Simulation summary

a-InGaZnO4 cooled at a rate of 3 × 10¹² K/s, quenched structure 1, no defects / HSE06 ΔSCF on r²SCAN geometries (remark: such values missed their lab check; a learned potential made the glass) / shift in the average binding-energy separation (O 1s minus In 3d) with respect to crystalline In2O3: 0.09 eV / change in the mean core-level separation Eb(O 1s) − Eb(Ga 2p) compared with the β-Ga2O3 crystal: -0.28 eV / shift in the average binding-energy separation (O 1s minus Zn 2p) with respect to crystalline ZnO: -0.33 eV